Computed values

| Compound | Case | Theory | Lower limit on the imaginary-mode frequency ν_i at the saddle point [cm⁻¹] |
|---|---|---|---|
| (110) surface of silicon with every outermost atom terminated by a single hydrogen atom | etch step (*Si)(*SiH)2SiH + HF(g) + H2O(g) → (*Si)(*SiH)2SiF + H2(g) + H2O(g) (HF replacing H, with H2O as the proton's relay), 1.25 nm² supercell | r2SCAN+rVV10 | 509 |